DFT (r2SCAN) predicts that tetragonal Al1 Ba1 Mg2 Pd1 [P4/mmm] has an average volume per atom of 26 Å³/atom.
DFT (r2SCAN) gives tetragonal B2 Ru1 Ta2 [P4/mbm] an average volume per atom of 12 Å³/atom.
DFT (r2SCAN) gives hexagonal Ca1 Ga1 Ge1 Rh3 [P$\bar{6}$m2] an average volume per atom of 17 Å³/atom.
DFT (r2SCAN) gives monoclinic Cs1 K2 O6 Rb2 Re1 [C2/m] an average volume per atom of 18 Å³/atom.
DFT (r2SCAN) gives CrFe4 [Fmmm] an average volume per atom of 12 Å³/atom.
DFT (r2SCAN) predicts that BaAl2 [C2/m] has an average volume per atom of 29 Å³/atom.
DFT (r2SCAN) predicts that rhombohedral Fe8 Mn1 Sc3 [R3m] has an average volume per atom of 14 Å³/atom.
DFT (r2SCAN) predicts that tetragonal Au1 Cu3 Ge4 La2 [P$\bar{4}$m2] has an average volume per atom of 19 Å³/atom.